reaction Al(CH3CH(CH2)CH3)* → Al* + CH3CH(CH2)CH3* on Al-terminated γ-TiAl(110)
functional: RPBE//rev-vdW-DF2
activation barrier relative to the adsorbed reactant: 1.33 eV